At the strained cells' levels (r2SCAN, without spin-orbit coupling) level, CuAu2TaSe4 [P-42m] (temperature: 600, bands: hse06, carriers: electrons, doping: 19) shows an electrons' deformation potential of 3.1 eV.

At the DFT-r2SCAN level, stannite-type Cu₂CdSiTe₄ shows a volume of 28 Å³/atom.